Simulation summary

formula  case  functional  maximum Hirshfeld spin population on a single terminal H atom bonded to the central Ge  spin population (Hirshfeld) of the hydroxido ligand
gaseous GeH3(OH)⁺  doublet, cation of: hydroxygermane  ωB97X-D3(BJ)  0.24  0.60